compound	symmetry	system	theory	remark	surface formation energy [J/m^2]
orthorhombic Al2Fe3Si4	Cmcm	(113) slab, NM calculation	r2SCAN	-	1.92
hexagonal Ti2BN	P63mc	(10-13) slab	r2SCAN	-	2.57
orthorhombic CoFeTaTiAs2	Pmm2	(100) slab, NM calculation	r2SCAN	may be polar	2.31
tetragonal BeIr4B2P	I4/mcm	(112) slab	PBEsol	-	1.21
monoclinic IrNi11Te8	Pm	(001) slab, NM calculation	r2SCAN	-	0.29
hexagonal AcGe3	P63/mmc	(10-11) slab	r2SCAN	-	0.54
triclinic NbMgO3	P-1	(011) slab	r2SCAN	-	1.11
tetragonal Sn4Be5Cu4Li6SiS20	I-4	(310) slab	r2SCAN	may be polar	0.67
cubic Sc2MgO4	Fd-3m	(100) slab	PBEsol	may be polar	1.83
monoclinic Ga2AgLiO4	Pc	(012) slab	r2SCAN	-	1.20
rhombohedral Pt3Te8	R-3	(10-11) slab	r2SCAN+rVV10	-	0.53
cooperite (PtS)	-	(100) slab	r2SCAN+rVV10	-	1.33
orthorhombic TaThN3	Cmcm	(131) slab	r2SCAN	-	1.27
hexagonal Bi2InAu2	P63/mmc	(11-22) slab	r2SCAN+rVV10	-	0.62
monoclinic RhGeTe	P21/c	(001) slab	r2SCAN+rVV10	-	1.15
orthorhombic Al7Cu24Sb	Imm2	(001) slab	r2SCAN	-	1.33